Calculated properties

| Crystal | Space group | Theory | Worst-axis ρ_0λ [×10⁻¹⁶ Ω m²] |
|---|---|---|---|
| La3Ni2Ag2Si4 | Immm | r2SCAN meta-GGA | 37.2 |
| orthorhombic V3W | Cmcm, orthorhombic | r2SCAN meta-GGA | 14.9 |
| Ca3Ni3Zn | Cmcm | r2SCAN meta-GGA | 21.8 |
| BaMg2Ag2 | I4/mmm | r2SCAN meta-GGA | 19.9 |